Computed values

We ran r2SCAN+U on CrO(PO4) (Cc) and found that its hole eff. mass (13° from a) is 3.1 m_e, its hole effective mass along [010] is 4.6 m_e and its mh at 13° to the (001) plane normal is 8.3 m_e.
When ZnNiFeO(PO4)2 (Pnma) is calculated with r2SCAN+U, the hole effective mass along [010] is 0.65 m_e and the a-axis hole effective mass is 13 m_e.